Simulation summary

PBE+D3(BJ) run on WReS3Te (P3m1) finished: elastic constant C33 = 68.11 GPa, elastic constant C44 = 18.16 GPa, Poisson's ratio (Hill) = 0.227